Within r²SCAN+rVV10, a single Ag adatom on monolayer MoSe2 (remark: this method missed its lab check on barriers) is found to have a hopping diffusion barrier in the easiest direction of 0.077 eV.
a single Nb adatom on monolayer WSe2 was studied in PBEsol (remark: the same calculation in r2SCAN+rVV10 missed its lab check on barriers; a closer site of lower spin may have been missed; the adatom is metastable, as it's lower once it enters or rearranges the surface), where its hopping diffusion barrier in the easiest direction equals 0.695 eV.
a single V atom adsorbed on the bare Ta-terminated θ-TaN(0001) surface was studied in r²SCAN+rVV10 (remark: this method missed its lab check on barriers; the slab's magnetism may be an artefact), where its hopping diffusion barrier in the easiest direction equals 0.139 eV.
Within rev-vdW-DF2, an isolated Ag adatom on clean m-HfO2(-111) (remark: the same calculation in r2SCAN+rVV10 missed its lab check on barriers) is found to have a hopping diffusion barrier in the easiest direction of 0.255 eV and a hopping diffusion barrier in the second easiest direction of 0.269 eV.
a silicon adatom on zinc (0001) was studied in r²SCAN+rVV10 (remark: this method missed its lab check on barriers), where its hopping diffusion barrier in the easiest direction equals 0.151 eV.
an Ir monomer on a pseudomorphic Cu monolayer supported on Ir(111) was studied in r²SCAN+rVV10 (remark: not checked against measurements; it's partly embedded in the top layer; the added element's arrangement is assumed), where its hopping diffusion barrier in the easiest direction equals 0.667 eV.
a sodium adatom on copper (111) was studied in RPBE (remark: the same calculation in r2SCAN+rVV10 missed its lab check on barriers; a barrier under about 0.01 eV isn't resolved), where its hopping diffusion barrier in the easiest direction equals 0.006 eV.
Within PBEsol, a single Sn adatom on W(110) (remark: the same calculation in r2SCAN+rVV10 missed its lab check on barriers) is found to have a hopping diffusion barrier in the easiest direction of 0.462 eV.
Within r²SCAN+rVV10, an isolated Ru adatom on Ta(110) with 25% Mn in the top layer (remark: not checked against measurements; a lower route may have been missed; the clean slab's structure differs between functionals; the added element's arrangement is assumed) is found to have a hopping diffusion barrier in the easiest direction of 0.872 eV.
Within rev-vdW-DF2, a single Pd adatom on bare Ti-terminated TiN(111) (remark: the same calculation in r2SCAN+rVV10 missed its lab check on barriers; the program warned about an electronic state) is found to have a hopping diffusion barrier in the easiest direction of 0.152 eV.
an isolated Cu adatom on a 1T-ZrS2 monolayer was studied in rev-vdW-DF2 (remark: the same calculation in r2SCAN+rVV10 missed its lab check on barriers), where its hopping diffusion barrier in the easiest direction equals 0.518 eV.
a zinc adatom on aluminum (110) was studied in RPBE (remark: the same calculation in r2SCAN+rVV10 missed its lab check on barriers), where its hopping diffusion barrier in the easiest direction equals 0.279 eV, its hopping diffusion barrier in the second easiest direction equals 0.474 eV and its barrier for exchange with a surface atom equals 0.373 eV.
an isolated Ag adatom on the 4H SiC(0001) surface in which each top Si atom carries a single H was studied in PBEsol (remark: the same calculation in r2SCAN+rVV10 missed its lab check on barriers), where its hopping diffusion barrier in the easiest direction equals 0.045 eV.
a lone N ad-atom directly on InP(110), with no layer in between was studied in r²SCAN+rVV10 (remark: this method missed its lab check on barriers; the adatom is metastable, as it's lower once it enters or rearranges the surface; it may sink or react before it hops; a lower route may have been missed), where its hopping diffusion barrier in the easiest direction equals 1.612 eV.
Within RPBE, an yttrium adatom on titanium (0001) (remark: the same calculation in r2SCAN+rVV10 missed its lab check on barriers) is found to have a hopping diffusion barrier in the easiest direction of 0.057 eV.
Within PBEsol, one Cu atom coadsorbed with 0.25 monolayer of S on Pt(111) (remark: not checked against measurements; the added element's arrangement is assumed) is found to have a hopping diffusion barrier in the easiest direction of 0.326 eV.